Calculations on ScInSnAl [No. 47] with revTPSS (remark: doubtful) yield an avg. Fermi velocity v_F of 5.972 10⁵ m/s.
With PBEsol, we obtain for TiCoPtAl [No. 119] an avg. Fermi velocity v_F of 2.349 10⁵ m/s, a VRH shear modulus G of 77.60 GPa, a Young's modulus E in the Hill approximation of 206.8 GPa, an elastic stiffness c11 of 255.4 GPa, an elastic stiffness c12 of 178.2 GPa and an elastic stiffness c13 of 172.1 GPa.
Calculations on L12 PtPd3 (-3% biaxial (001) strain at constant perpendicular cell length) with optB86b-vdW (remark: doubtful) yield an avg. Fermi velocity v_F of 2.713 10⁵ m/s.
Calculations on CaY2Ru [No. 123] with MS-B86bl (remark: doubtful) yield an avg. Fermi velocity v_F of 2.912 10⁵ m/s.
Calculations on ordered Ba0.75Ca0.25 [No. 225] (in the Ba3Sr lattice) with MS2 (remark: doubtful) yield an avg. Fermi velocity v_F of 1.889 10⁵ m/s.
Calculations on NbGa [Cmcm] with LDA yield an avg. Fermi velocity v_F of 4.556 10⁵ m/s.
Calculations on PtTe3 [No. 123] with SCAN (remark: doubtful) yield an avg. Fermi velocity v_F of 10.42 10⁵ m/s.
With MVS, we obtain for Pd3Ag [No. 221] (remark: doubtful) an avg. Fermi velocity v_F of 2.956 10⁵ m/s.
With AM05, we obtain for L12 Pt3Cd (remark: doubtful) an avg. Fermi velocity v_F of 4.050 10⁵ m/s.
With PBEsol, we obtain for BaPd2Ge [R-3m] (remark: doubtful) an avg. Fermi velocity v_F of 5.532 10⁵ m/s.
With PBEsol+SOC, we obtain for CuAg3 [No. 221] (in the PdAg3 lattice) (remark: doubtful) an avg. Fermi velocity v_F of 9.714 10⁵ m/s.
Calculations on TaSb2 [I4/mmm] with r2SCAN (remark: doubtful) yield an avg. Fermi velocity v_F of 7.648 10⁵ m/s.
Calculations on Au2AgZn [No. 6] with LDA (VWN) (remark: doubtful) yield an avg. Fermi velocity v_F of 9.794 10⁵ m/s.
With LDA, we obtain for ordered Ta0.5Nb0.5Pd [No. 123] (remark: doubtful) an avg. Fermi velocity v_F of 4.739 10⁵ m/s.
Calculations on Ca3Zn [No. 221] with r2SCAN-L (remark: doubtful) yield an avg. Fermi velocity v_F of 2.864 10⁵ m/s.
With PBEsol, we obtain for Rh2CuV [Fm-3m] an avg. Fermi velocity v_F of 2.608 10⁵ m/s.
Calculations on W2MoPt [P4/mmm] with SOGGA (remark: doubtful) yield an avg. Fermi velocity v_F of 5.990 10⁵ m/s.
With r2SCAN, we obtain for Cu3Sn [No. 139] (remark: doubtful) an avg. Fermi velocity v_F of 10.34 10⁵ m/s.
Calculations on MgScPtRh [No. 216] with HISS yield an avg. Fermi velocity v_F of 4.361 10⁵ m/s, a VRH shear modulus G of 49.77 GPa, a Young's modulus E in the Hill approximation of 134.2 GPa, an elastic stiffness c11 of 180.0 GPa, an elastic stiffness c12 of 131.2 GPa and an elastic stiffness c44 of 79.95 GPa.
With LDA (VWN), we obtain for RhGa3 [No. 221] (remark: doubtful) an avg. Fermi velocity v_F of 4.245 10⁵ m/s.
Calculations on MgLaPd2 [No. 123] with r2SCAN+SOC yield an avg. Fermi velocity v_F of 5.923 10⁵ m/s.
With AM05, we obtain for NbZn [P21/m] (remark: doubtful) an avg. Fermi velocity v_F of 3.206 10⁵ m/s.
With WC, we obtain for ordered In0.75Ga0.25 [No. 221] (remark: doubtful) an avg. Fermi velocity v_F of 11.20 10⁵ m/s.
With LDA (VWN)+SOC, we obtain for RhPdZn2 [No. 123] (remark: doubtful) an avg. Fermi velocity v_F of 7.447 10⁵ m/s.